slab model of the monoclinic HfO2 (-111) surface (P21/c, free-standing, 6 cation layers), bare, doped with 1 La for Hf and 1 interstitial H per 44 Å² cell, dopants in the second cation layer
functional: one-shot HSE06 on r2SCAN+rVV10 orbitals and geometries
remark: not checked against measurements
solution energy relative to hexagonal La2O3, H2O and monoclinic HfO2: 1.042 eV per La